crystal & space group & theory & E$_f$ [eV per atom] \\
\hline
Nb$_{10}$Si$_3$B$_3$ & Fmm2 & r2SCAN & -0.7 \\